DFT results

HfO₂ (amorphous, 6.7 surface F per nm²), HfCl4 adsorbed on a full inhibitor layer of aniline (bound by aniline → aniline*; 3.3 per nm²), surface cell area 1.19 nm² by transition-state theory on optB88-vdW//r2SCAN+rVV10 (remark: not checked against measurements; one patch of a glass that a learned potential made; the slab has a lower form; with estimated vibrations) => Arrhenius desorption activation energy of the intact molecule at 250 °C 0.57 eV, log10[k_des,mol (s⁻¹)] at 150 °C 9.6, log10[k_des,mol (s⁻¹)] at 250 °C 10.9, log10[k_des,mol (s⁻¹)] at 350 °C 11.8